hydroxylated monoclinic HfO2(001), with 7.6 bridging OH per nm², C atom (in C9H17N2Zr; bonded to 3 H and N; one of 3 alike) of the adsorbed product of the step O-H* + ZrCp(NMe2)3 → O-Zr(C5H5)(NMe2)2* + HNMe2, coverage 0.95 per nm²
functional: PBEsol ΔSCF on r²SCAN+rVV10 geometries
remark: its lab check passed, but had no case like this; the product may have lower forms
C 1s BE (vs. E_vac of the adsorbate-free surface, one-point calibration to experiment): 290.15 eV

p(2×1)-O/W(110) (0.5 ML, threefold hollow), C atom (in C6H14N; bonded to H, N and 2 C; C-N 1.51 Å, C-C 1.53 Å) of the adsorbed product of the step SiH3(NiPr2) → SiH3* + NiPr2*, coverage 0.88 per nm²
functional: r²SCAN ΔSCF on r²SCAN+rVV10 geometries
remark: its lab check passed, but had no case like this; the product may have lower forms
EB(C 1s) (EF = 0, calibrated to one experimental line): 284.95 eV

hydroxylated monoclinic ZrO2(001), with 7.5 bridging OH per nm², C atom (in C7H11HfN; bonded to 3 H and N; one of 2 alike) of the adsorbed product of the step O-H* + O-Hf(C5H5)(NMe2)2* → (O)2Hf(C5H5)(NMe2)* + HNMe2 (earlier: HfCp(NMe2)3 binds at O-H and loses NMe2 as HNMe2), coverage 0.93 per nm²
functional: HSE06 ΔSCF on r²SCAN+rVV10 geometries
remark: its lab check passed, but had no case like this; the product may have lower forms
C 1s BE (vs. E_vac of the adsorbate-free surface, one-point calibration to experiment): 290.38 eV

amorphous SiO2 with 2.1 OSiMe3 and 2.1 OH per nm², C atom (in C7H6O; bonded to H and 2 C; one of 5 alike) of reacted benzaldehyde (turned into C8H9O (with CH3 from the slab, on Si)), coverage 0.69 per nm²
functional: PBEsol ΔSCF on r²SCAN+rVV10 geometries
remark: its lab check passed, but had no case like this; one small patch, and a learned potential made the glass; the surface is metastable, as it has a lower form; other products may be lower
C 1s BE (vs. E_vac of the adsorbate-free surface, one-point calibration to experiment): 289.30 eV

H/Ru(0001) (1 ML, fcc hollow), C atom (in a molecule with no bond to the surface; bonded to N and 2 C; C-N 1.36 Å, C-C 1.40 to 1.41 Å) of intact adsorbed benzotriazole, coverage 0.99 per nm²
functional: r²SCAN ΔSCF on r²SCAN+rVV10 geometries
remark: its lab check passed, but had no case like this; a charge-transfer final state, so the main line may lie higher
EB(C 1s) (EF = 0, calibrated to one experimental line): 285.61 eV

hydroxylated anatase TiO2(001), with 4.7 terminal OH per nm², C atom (bonded to 3 H and C) of intact adsorbed BuPO3H2, coverage 0.78 per nm²
functional: r²SCAN ΔSCF on r²SCAN+rVV10 geometries
remark: its lab check passed, but had no case like this; the real surface's full reconstruction is left out
C 1s BE (vs. E_vac of the adsorbate-free surface, one-point calibration to experiment): 290.30 eV

bare Ir(111) slab, C atom (in C5O5W; bonded to O and W, and to Ir of the surface; one of 2 alike) of the adsorbed product of the step W(CO)6 → W(CO)5* + CO*, coverage 0.98 per nm²
functional: PBEsol ΔSCF on r²SCAN+rVV10 geometries
remark: its lab check passed, but had no case like this; the product may have lower forms
EB(C 1s) (EF = 0, calibrated to one experimental line): 285.58 eV

amorphous Si3N4 with 4.3 F and 4.3 NH per nm², C atom (in C2H3O2; bonded to 2 O and C) of reacted acetic acid (split into C2H3O2 (on Si) and H (on N)), coverage 0.86 per nm²
functional: PBEsol ΔSCF on r²SCAN+rVV10 geometries
remark: its lab check passed, but had no case like this; one small patch, and a learned potential made the glass; the surface is metastable, as it has a lower form; other products may be lower; less sure, as electrons probably drifted into a level that the hole pulls down
C 1s BE (vs. E_vac of the adsorbate-free surface, one-point calibration to experiment): 293.87 eV

bare Co(0001), C atom (bonded to O and W, and to 2 Co of the surface; one of 3 alike) of intact adsorbed W(CO)6, coverage 1.19 per nm²
functional: PBEsol ΔSCF on r²SCAN+rVV10 geometries
remark: its lab check passed, but had no case like this; at best metastable, as a reacted form is lower
EB(C 1s) (EF = 0, calibrated to one experimental line): 285.74 eV

bare Cu(100) slab, C atom (in C6H5CoO; bonded to H, 2 C and Co; one of 5 alike) of the adsorbed product of the step CoCp(CO)2 → Co(C5H5)(CO)* + CO*, coverage 0.99 per nm²
functional: PBEsol ΔSCF on r²SCAN+rVV10 geometries
remark: its lab check passed, but had no case like this; the product may have lower forms
EB(C 1s) (EF = 0, calibrated to one experimental line): 284.69 eV

bare wurtzite ZnO(10-10) surface, C atom (in C5HF6O2; bonded to O and 2 C; one of 2 alike) of reacted hexafluoroacetylacetone (enol) (split into C5HF6O2 (on Zn) and H (on O)), coverage 0.75 per nm²
functional: r²SCAN ΔSCF on r²SCAN+rVV10 geometries
remark: its lab check passed, but had no case like this; other products may be lower; less sure, as electrons probably drifted into a level that the hole pulls down
C 1s BE (vs. E_vac of the adsorbate-free surface, one-point calibration to experiment): 292.46 eV

dimerized Si(100) (2×1) fully covered by OH/H pairs, one per dimer, with the OH groups in line along one side of the row, C atom (in C12H31MoN4; bonded to 3 H and C; one of 6 alike) of reacted Mo(NtBu)2(NMe2)2 (turned into C12H31MoN4 (with H from the slab, on O)), coverage 0.42 per nm²
functional: PBEsol ΔSCF on r²SCAN+rVV10 geometries
remark: its lab check passed, but had no case like this; the surface is metastable, as it has a lower form; other products may be lower
C 1s BE (vs. E_vac of the adsorbate-free surface, one-point calibration to experiment): 289.63 eV

clean amorphous Al2O3, C atom (in C2H5O; bonded to 2 H, O and C) of reacted EtOH (split into C2H5O (on Al) and H (on O)), coverage 0.90 per nm²
functional: PBEsol ΔSCF on r²SCAN+rVV10 geometries
remark: one small patch, and a learned potential made the glass; other products may be lower
C 1s BE (vs. E_vac of the adsorbate-free surface, one-point calibration to experiment): 291.77 eV

bare Al(111) slab, C atom (bonded to 3 H and C; one of 2 alike) of intact adsorbed iPrOH, coverage 0.91 per nm²
functional: PBEsol ΔSCF on r²SCAN+rVV10 geometries
remark: its lab check passed, but had no case like this; the hole is probably overscreened in this small cell; a charge-transfer final state, so the main line may lie higher
EB(C 1s) (EF = 0, calibrated to one experimental line): 286.14 eV